{"compound": "Au4Zn3", "space_group": "Im-3m", "method": "DFT-r2SCAN", "unscreened plasma energy of free electrons [eV]": 8.37, "plasmonic quality −ε1/ε2 at 633 nm": 2.5, "sunlight absorbed by an opaque piece [%]": 14, "daylight through a 10 nm film [%]": 34, "mean interband ε2 from 800 to 2500 nm": 40}
{"compound": "BaYIn2", "space_group": "P4/mmm", "method": "DFT-r2SCAN", "unscreened plasma energy of free electrons [eV]": 4.14, "least unscreened plasma energy over polarisations [eV]": 3.13, "lowest plasmon [eV]": 9.81, "plasmonic quality −ε1/ε2 at 633 nm": 0.28, "sunlight absorbed by an opaque piece [%]": 43, "daylight through a 10 nm film [%]": 26}
{"compound": "Rh2CuZn", "space_group": "P4/mmm", "method": "DFT-r2SCAN", "unscreened plasma energy of free electrons [eV]": 6.09, "least unscreened plasma energy over polarisations [eV]": 5.99, "lowest plasmon [eV]": 19.10, "plasmonic quality −ε1/ε2 at 633 nm": 0.39, "sunlight absorbed by an opaque piece [%]": 32, "daylight through a 10 nm film [%]": 27}
{"compound": "Co5Ir4", "space_group": "I4/mmm", "method": "DFT-r2SCAN", "unscreened plasma energy of free electrons [eV]": 5.69, "least unscreened plasma energy over polarisations [eV]": 5.54, "plasmonic quality −ε1/ε2 at 633 nm": 0.54, "sunlight absorbed by an opaque piece [%]": 27, "daylight through a 10 nm film [%]": 14, "width of hyperbolic range [eV]": 0.00}
{"compound": "La2MgCu3", "space_group": "P-3m1", "method": "DFT-r2SCAN", "unscreened plasma energy of free electrons [eV]": 2.95, "least unscreened plasma energy over polarisations [eV]": 2.66, "lowest plasmon [eV]": 11.58, "plasmonic quality −ε1/ε2 at 633 nm": 0.28, "sunlight absorbed by an opaque piece [%]": 39, "daylight through a 10 nm film [%]": 29}
{"compound": "SrIr2Ge2", "space_group": "I4/mmm", "method": "DFT-r2SCAN", "unscreened plasma energy of free electrons [eV]": 4.02, "least unscreened plasma energy over polarisations [eV]": 3.43, "lowest plasmon [eV]": 15.16, "sunlight absorbed by an opaque piece [%]": 52, "daylight through a 10 nm film [%]": 34, "width of hyperbolic range [eV]": 0.21}
{"compound": "Fe6AlSi5", "space_group": "Immm", "method": "DFT-r2SCAN", "unscreened plasma energy of free electrons [eV]": 4.34, "least unscreened plasma energy over polarisations [eV]": 4.28, "sunlight absorbed by an opaque piece [%]": 54, "daylight through a 10 nm film [%]": 23, "width of hyperbolic range [eV]": 0.00, "mean interband ε2 from 800 to 2500 nm": 5.7}
{"compound": "Sr2SnGeN", "space_group": "P21/m", "method": "r2SCAN+rVV10", "unscreened plasma energy of free electrons [eV]": 2.23, "least unscreened plasma energy over polarisations [eV]": 0.63, "lowest plasmon [eV]": 0.78, "width of clear window above plasmon [eV]": 0.00, "sunlight absorbed by an opaque piece [%]": 64, "daylight through a 10 nm film [%]": 38}
{"compound": "Ir3Zn2Si", "space_group": "Cmmm", "method": "DFT-r2SCAN", "unscreened plasma energy of free electrons [eV]": 5.97, "least unscreened plasma energy over polarisations [eV]": 5.83, "lowest plasmon [eV]": 20.84, "sunlight absorbed by an opaque piece [%]": 45, "daylight through a 10 nm film [%]": 30, "width of hyperbolic range [eV]": 0.00}
{"compound": "CaMgZn", "space_group": "Cmcm", "method": "DFT-r2SCAN", "unscreened plasma energy of free electrons [eV]": 5.38, "least unscreened plasma energy over polarisations [eV]": 4.86, "lowest plasmon [eV]": 10.83, "plasmonic quality −ε1/ε2 at 633 nm": 1.3, "sunlight absorbed by an opaque piece [%]": 24, "daylight through a 10 nm film [%]": 35}
{"compound": "Y2Au4Zn3", "space_group": "Cmce", "method": "DFT-r2SCAN", "unscreened plasma energy of free electrons [eV]": 3.60, "least unscreened plasma energy over polarisations [eV]": 3.34, "lowest plasmon [eV]": 11.90, "plasmonic quality −ε1/ε2 at 633 nm": 0.62, "sunlight absorbed by an opaque piece [%]": 33, "daylight through a 10 nm film [%]": 27}
{"compound": "YNiZn2", "space_group": "Cmcm", "method": "DFT-r2SCAN", "unscreened plasma energy of free electrons [eV]": 5.53, "least unscreened plasma energy over polarisations [eV]": 3.86, "lowest plasmon [eV]": 13.37, "plasmonic quality −ε1/ε2 at 633 nm": 0.68, "sunlight absorbed by an opaque piece [%]": 31, "daylight through a 10 nm film [%]": 33}
{"compound": "Zr2FeZn3", "space_group": "R-3m", "method": "DFT-r2SCAN", "unscreened plasma energy of free electrons [eV]": 3.57, "least unscreened plasma energy over polarisations [eV]": 3.34, "lowest plasmon [eV]": 15.04, "plasmonic quality −ε1/ε2 at 633 nm": 0.24, "sunlight absorbed by an opaque piece [%]": 42, "daylight through a 10 nm film [%]": 27}
{"compound": "Ca5Si7", "space_group": "P-62m", "method": "DFT-r2SCAN", "unscreened plasma energy of free electrons [eV]": 2.54, "least unscreened plasma energy over polarisations [eV]": 1.21, "lowest plasmon [eV]": 13.76, "sunlight absorbed by an opaque piece [%]": 57, "daylight through a 10 nm film [%]": 35, "width of hyperbolic range [eV]": 0.00}
{"compound": "Sc6Pt5Ag", "space_group": "Immm", "method": "DFT-r2SCAN", "unscreened plasma energy of free electrons [eV]": 5.37, "least unscreened plasma energy over polarisations [eV]": 4.84, "lowest plasmon [eV]": 12.16, "plasmonic quality −ε1/ε2 at 633 nm": 0.99, "sunlight absorbed by an opaque piece [%]": 36, "daylight through a 10 nm film [%]": 56}
{"compound": "ZrVB3", "space_group": "Cmcm", "method": "DFT-r2SCAN", "unscreened plasma energy of free electrons [eV]": 3.30, "least unscreened plasma energy over polarisations [eV]": 3.10, "lowest plasmon [eV]": 22.12, "sunlight absorbed by an opaque piece [%]": 44, "daylight through a 10 nm film [%]": 24, "width of hyperbolic range [eV]": 0.00}
{"compound": "YZrNi2", "space_group": "P21/m", "method": "DFT-r2SCAN", "unscreened plasma energy of free electrons [eV]": 3.18, "least unscreened plasma energy over polarisations [eV]": 2.63, "lowest plasmon [eV]": 13.80, "sunlight absorbed by an opaque piece [%]": 41, "daylight through a 10 nm film [%]": 22, "width of hyperbolic range [eV]": 0.00}
{"compound": "Sr2Mg5Ag4", "space_group": "Immm", "method": "DFT-r2SCAN", "unscreened plasma energy of free electrons [eV]": 4.86, "least unscreened plasma energy over polarisations [eV]": 4.04, "lowest plasmon [eV]": 9.34, "plasmonic quality −ε1/ε2 at 633 nm": 1.8, "sunlight absorbed by an opaque piece [%]": 20, "daylight through a 10 nm film [%]": 40}
{"compound": "NdPd2O4", "space_group": "I41/a", "method": "DFT-r2SCAN", "unscreened plasma energy of free electrons [eV]": 2.30, "least unscreened plasma energy over polarisations [eV]": 0.53, "sunlight absorbed by an opaque piece [%]": 71, "daylight through a 10 nm film [%]": 80, "width of hyperbolic range [eV]": 0.36, "mean interband ε2 from 800 to 2500 nm": 3.9}
{"compound": "Yb2FeS4", "space_group": "Fd-3m", "method": "DFT-r2SCAN", "unscreened plasma energy of free electrons [eV]": 0.27, "lowest plasmon [eV]": 18.01, "sunlight absorbed by an opaque piece [%]": 77, "daylight through a 10 nm film [%]": 63, "mean interband ε2 from 800 to 2500 nm": 4.8}
{"compound": "LaNi2Pt", "space_group": "R-3m", "method": "DFT-r2SCAN", "unscreened plasma energy of free electrons [eV]": 4.55, "least unscreened plasma energy over polarisations [eV]": 2.70, "lowest plasmon [eV]": 22.57, "sunlight absorbed by an opaque piece [%]": 42, "daylight through a 10 nm film [%]": 28, "width of hyperbolic range [eV]": 0.25}
{"compound": "CaLaIr2Al", "space_group": "Imm2", "method": "DFT-r2SCAN", "unscreened plasma energy of free electrons [eV]": 3.66, "least unscreened plasma energy over polarisations [eV]": 2.48, "lowest plasmon [eV]": 12.32, "sunlight absorbed by an opaque piece [%]": 47, "daylight through a 10 nm film [%]": 33, "width of hyperbolic range [eV]": 0.00}
{"compound": "MoNi4Rh", "space_group": "F-43m", "method": "DFT-r2SCAN", "unscreened plasma energy of free electrons [eV]": 3.08, "lowest plasmon [eV]": 9.40, "plasmonic quality −ε1/ε2 at 633 nm": 0.46, "sunlight absorbed by an opaque piece [%]": 29, "daylight through a 10 nm film [%]": 12, "mean interband ε2 from 800 to 2500 nm": 90}
{"compound": "GdCoC", "space_group": "P42/mmc", "method": "DFT-r2SCAN", "unscreened plasma energy of free electrons [eV]": 1.92, "least unscreened plasma energy over polarisations [eV]": 1.86, "lowest plasmon [eV]": 15.51, "sunlight absorbed by an opaque piece [%]": 52, "daylight through a 10 nm film [%]": 28, "width of hyperbolic range [eV]": 0.00}
{"compound": "Zn17Al2", "space_group": "R-3m", "method": "DFT-r2SCAN", "unscreened plasma energy of free electrons [eV]": 6.50, "least unscreened plasma energy over polarisations [eV]": 5.57, "lowest plasmon [eV]": 12.42, "plasmonic quality −ε1/ε2 at 633 nm": 1.3, "sunlight absorbed by an opaque piece [%]": 15, "daylight through a 10 nm film [%]": 11}
{"compound": "Ba2Pd6AuSi", "space_group": "C2/m", "method": "DFT-r2SCAN", "unscreened plasma energy of free electrons [eV]": 3.25, "least unscreened plasma energy over polarisations [eV]": 2.78, "sunlight absorbed by an opaque piece [%]": 49, "daylight through a 10 nm film [%]": 26, "width of hyperbolic range [eV]": 0.00, "mean interband ε2 from 800 to 2500 nm": 19}
{"compound": "BaAgIn2Pb", "space_group": "I4mm", "method": "DFT-r2SCAN", "unscreened plasma energy of free electrons [eV]": 3.71, "least unscreened plasma energy over polarisations [eV]": 2.04, "lowest plasmon [eV]": 10.22, "plasmonic quality −ε1/ε2 at 633 nm": 0.23, "sunlight absorbed by an opaque piece [%]": 39, "daylight through a 10 nm film [%]": 19}
{"compound": "CaZn6Ga2", "space_group": "P4/mmm", "method": "DFT-r2SCAN", "unscreened plasma energy of free electrons [eV]": 6.73, "least unscreened plasma energy over polarisations [eV]": 6.48, "lowest plasmon [eV]": 12.82, "plasmonic quality −ε1/ε2 at 633 nm": 0.29, "sunlight absorbed by an opaque piece [%]": 31, "daylight through a 10 nm film [%]": 14}
{"compound": "Cu3InTe4", "space_group": "P-4m2", "method": "r2SCAN+rVV10", "unscreened plasma energy of free electrons [eV]": 3.05, "least unscreened plasma energy over polarisations [eV]": 1.99, "lowest plasmon [eV]": 14.85, "sunlight absorbed by an opaque piece [%]": 60, "daylight through a 10 nm film [%]": 63, "width of hyperbolic range [eV]": 0.00}
{"compound": "HfRuAl", "space_group": "P-62m", "method": "DFT-r2SCAN", "unscreened plasma energy of free electrons [eV]": 3.40, "least unscreened plasma energy over polarisations [eV]": 3.23, "lowest plasmon [eV]": 18.15, "sunlight absorbed by an opaque piece [%]": 46, "daylight through a 10 nm film [%]": 21, "width of hyperbolic range [eV]": 0.00}
{"compound": "ordered Hf0.5Zr4.5Al", "space_group": "P4/mmm", "method": "DFT-r2SCAN", "unscreened plasma energy of free electrons [eV]": 2.91, "least unscreened plasma energy over polarisations [eV]": 2.51, "lowest plasmon [eV]": 16.33, "plasmonic quality −ε1/ε2 at 633 nm": 0.20, "sunlight absorbed by an opaque piece [%]": 37, "daylight through a 10 nm film [%]": 21}
{"compound": "CaAu2Ga", "space_group": "Pnma", "method": "DFT-r2SCAN", "unscreened plasma energy of free electrons [eV]": 3.45, "least unscreened plasma energy over polarisations [eV]": 2.41, "lowest plasmon [eV]": 12.05, "plasmonic quality −ε1/ε2 at 633 nm": 0.13, "sunlight absorbed by an opaque piece [%]": 39, "daylight through a 10 nm film [%]": 24}